First-principles data

vapor-phase Si$_{2}$H$_{6}$ addition to VOCl$_{3}$ producing V(SiH$_{3}$O)(SiH$_{3}$)Cl$_{3}$
functional: ωB97X-D3(BJ)
atomic charge of V in the first reactant from Hirshfeld population analysis: 0.45 e
d(Si–Si) of the reacting bond in the second reactant: 2.33 Å
Si–Si Mayer BO (reacting bond of reactant 2): 0.95
Hirshfeld charge of the reacting Si atom in the second reactant: 0.2 e

wurtzite GaN [P63mc], B on Ga's site next to Be on Ga's site, charge 0, Cs symmetry, local vibrational mode: the 2nd highest of 11, shared by the defect's Be and B
functional: PBEsol at r²SCAN's lattice
vibrational frequency in the harmonic approximation: 776 cm-1

Pt interstitial in a-Si$_{2}$N$_{2}$O, mean over cells' lowest sites
functional: DD-PBE0 on r²SCAN geometries
remark: not checked against measurements; a learned potential made the glass; the guest binds to a flaw of the glass in some cells
(+/2+) double donor level above the valence band: 1.35 eV
(0/+) donor level above the valence band: 1.44 eV
acceptor ionization energy (-/0): 4.10 eV

c-In$_{2}$O$_{3}$, Sc substitutional on In (Sc$_{In}$), C2-symmetric In site, charge +2, no free-carrier scattering, 1e20 defects/cm³
functional: PBEsol (partly with r²SCAN force constants) + T-matrix and Boltzmann transport
remark: the same calculation in r2SCAN missed its lab check on dopants that give free carriers; the defect's scattering is probably a little low
lattice thermal conductivity (LTC) at T = 200 K: 17.9 W/m·K
lattice thermal conductivity (LTC) at T = 400 K: 8.38 W/m·K
lattice thermal conductivity (LTC) at T = 600 K: 5.72 W/m·K

interstitial H in amorphous In-Al-Zn oxide (In:Al:Zn = 3:1:2), mean over sites
functional: HISS
remark: a learned potential made the glass; not checked against measurements; in r2SCAN it would probably ionise first at some sites; a larger cell would probably lower r2SCAN's barrier at most sites
lowest saddle-point energy relative to the metal-bound H state for a single hop to a hydroxyl, q = -1: 1.37 eV

gas-phase formation of TiCl$_{2}$F$_{2}$ and HCl from TiCl$_{3}$F and HF by protonolysis
functional: PW6B95-D3(BJ)//ωB97X-D3(BJ)
remark: the same calculation in ωB97M-V missed its lab check on activation energies
enthalpy barrier at 298 K with respect to the free reactants on the singlet potential energy surface: 29.3 kJ/mol

HfO$_{4}$Zr [No. 65], Pt substitutional on Zr (Pt$_{Zr}$)
functional: DD-RSH-CAM
remark: a charge may not be stable
0–0 transition energy for hole capture starting from charge state -1: 3.86 eV
relaxation energy E$_{rel}$ (hole capture, initial charge -1): 1.78 eV
average phonon energy ⟨ħω⟩ for hole trapping at a defect of charge -1: 59 meV
lower bound on the HR factor for hole capture at charge -1: 30.3
ΔE$_{b}$ (classical, nonradiative hole capture, q = -1): 0.61 eV
emission maximum assuming radiative hole capture by a center of charge -1: 2.08 eV

an extra Sn atom in amorphous TaB2, relaxed from the largest voids, mean over sites
functional: DFT-r2SCAN
remark: a learned potential made the glass
net Bader charge on Sn in the relaxed resting position: 0.33 e
Bader atomic volume of Sn in the relaxed resting position: 16.8 Å^3
magnetic moment of Sn at its equilibrium site: 0 μB
nearest-neighbor distance of Sn in the relaxed structure: 2.30 Å